Within DFT-PBEsol, Mg/Zr co-substituted wurtzite GaN with cation-site fractions of 8.33% Mg and 8.33% Zr ((0001) layer biaxially strained by -2%, one Ga<sub>40</sub>Mg<sub>4</sub>Zr<sub>4</sub>N<sub>48</sub> quasirandom cell, no configurational averaging) (remark: not checked against measurements) is found to have a k<sub>t</sub>^2 of 2.1 %.
Zn/Mo co-substituted wurtzite GaN with cation-site fractions of 6.25% Zn and 2.08% Mo (relaxed lattice parameters and positions (zero stress), one Ga<sub>44</sub>Zn<sub>3</sub>MoN<sub>48</sub> SQS, no configurational averaging) was studied in r2SCAN+rVV10 (remark: not checked against measurements), where its k<sub>t</sub>^2 equals 1.5 %.
Within DFT-PBEsol, Mg/V co-substituted wurtzite AlN with cation-site fractions of 25% Mg and 12.5% V (relaxed lattice parameters and positions (zero stress), one Al<sub>30</sub>Mg<sub>12</sub>V<sub>6</sub>N<sub>48</sub> SQS, no configurational averaging) (remark: the same calculation in r2SCAN+rVV10 missed its lab check; the gap is narrow, which makes responses unsure) is found to have a k<sub>t</sub>^2 of 10.7 %.
Within DFT (LDA), Zn/V co-substituted wurtzite AlN with cation-site fractions of 8.33% Zn and 4.17% V (relaxed lattice parameters and positions (zero stress), one Al<sub>42</sub>Zn<sub>4</sub>V<sub>2</sub>N<sub>48</sub> SQS, no configurational averaging) (remark: the same calculation in r2SCAN+rVV10 missed its lab check) is found to have a k<sub>t</sub>^2 of 6.9 %.
Within DFT-PBEsol, w-GaN:Y with Y at 8.33% of cation sites ((0001) layer biaxially strained by -3%, one Ga<sub>44</sub>Y<sub>4</sub>N<sub>48</sub> quasirandom cell, no configurational averaging) (remark: not checked against measurements) is found to have a k<sub>t</sub>^2 of 0.8 %.
Ca/Ta co-substituted wurtzite AlN with cation-site fractions of 33.3% Ca and 16.7% Ta (relaxed lattice parameters and positions (zero stress), one Al<sub>24</sub>Ca<sub>16</sub>Ta<sub>8</sub>N<sub>48</sub> SQS, no configurational averaging) was studied in hybrid DFT (HSE06) (remark: the same calculation in r2SCAN+rVV10 missed its lab check; functionals disagree widely), where its k<sub>t</sub>^2 equals 20.5 %.
w-Ga<sub>0.75</sub>Sc<sub>0.25</sub>N:Lu with Lu at 2.08% of cation sites (relaxed lattice parameters and positions (zero stress), one Ga<sub>35</sub>Sc<sub>12</sub>LuN<sub>48</sub> SQS, no configurational averaging) was studied in DFT (r2SCAN) (remark: not checked against measurements), where its k<sub>t</sub>^2 equals 7.0 %.
wurtzite-type AlN containing Si at 6.25% of cation sites and charge-balancing cation vacancies at 2.08% of cation sites ((0001) layer biaxially strained by +3%, one Al<sub>44</sub>Si<sub>3</sub>N<sub>48</sub> quasirandom cell, no configurational averaging) was studied in r2SCAN+rVV10 (remark: this method missed its lab check), where its k<sub>t</sub>^2 equals 15.4 %.
w-ZnO:Mg with Mg at 50% of cation sites, located in every other (0001) cation plane (variable-cell relaxation to zero stress, Zn<sub>24</sub>Mg<sub>24</sub>O<sub>48</sub> supercell) was studied in DFT (LDA) (remark: not checked against measurements), where its k<sub>t</sub>^2 equals 16.9 %.
Ca/Si co-substituted wurtzite AlN with cation-site fractions of 8.33% Ca and 8.33% Si ((0001) layer biaxially strained by +3%, one Al<sub>40</sub>Ca<sub>4</sub>Si<sub>4</sub>N<sub>48</sub> quasirandom cell, no configurational averaging) was studied in DFT-PBEsol (remark: the same calculation in r2SCAN+rVV10 missed its lab check), where its k<sub>t</sub>^2 equals 17.5 %.
wurtzite BeO with Zn on 16.7% of the cation sites (stress-free, one quasi-random Be40Zn8O48 cell) was studied in DFT (r2SCAN) (remark: not checked against measurements), where its k<sub>t</sub>^2 equals 0.6 %.
Within r2SCAN+rVV10, Ga/Y co-substituted wurtzite AlN with cation-site fractions of 8.33% Ga and 8.33% Y (relaxed lattice parameters and positions (zero stress), one Al<sub>40</sub>Ga<sub>4</sub>Y<sub>4</sub>N<sub>48</sub> SQS, no configurational averaging) (remark: this method missed its lab check) is found to have a k<sub>t</sub>^2 of 7.5 %.